With BEEF-vdW on rev-vdW-DF2 geometries, we obtain for an ordered monolayer of the phosphonic acid C18H39O3P (R-PO(OH)2 → RPO3H* + ½ H2, R = octadecyl) on clean Cu(111) (3.64 molecules per nm², 1 per cell) (remark: this kind of calculation missed its lab check; such changes were mostly too negative) a work function shift ΔΦ on coating of -0.80 eV. Calculations on the point defect Cu_Al in rhombohedral aluminium trifluoride (in the growth that favours it most, with chemical potentials relative to the elements of -3.33 eV for Cu and -12.17 eV for Al) with r2SCAN with HSE06 band edges (remark: not checked against measurements) yield a formation energy (charge 0, Fermi level at VBM) of 0.39 eV, a formation energy (charge -1, Fermi level at VBM) of 4.96 eV and a defect formation energy at mid-gap of -0.29 eV. Calculations on LaNiZn in P-62m (r2SCAN structure) with DFT-PBEsol yield a Sharvin conductance per unit area through the (0001) plane of 0.601 ×10¹⁵ S/m², a Sharvin conductance per unit area through the (10-10) plane of 0.413 ×10¹⁵ S/m², a Sharvin conductance per unit area through the (11-20) plane of 0.415 ×10¹⁵ S/m² and a Sharvin conductance per unit area through the (10-11) plane of 0.584 ×10¹⁵ S/m². With CCSD(T)//ωB97X-D3(BJ), we obtain for dissociative electron capture by gaseous MgHCl to give MgH⁻ and atomic chlorine (remark: not checked against measurements) a thermochemical threshold at 0 K of 4.02 eV.